DFT results

Within r²SCAN+rVV10, a neutral vacant Fe site (site 1 of 3) in tetragonal Fe3PdTi4 (P4/mmm, No. 123) (pure-element reservoirs, 32-atom supercell) (remark: doubtful: it includes the strain energy of another functional's geometry) is found to have a defect formation energy of 1.72 eV.
Within rVV10, a neutral vacant Se site (site 2 of 4) in orthorhombic NbReSe8W2 (Imm2, No. 44) (pure-element reservoirs, 24-atom supercell) is found to have a defect formation energy of 2.67 eV.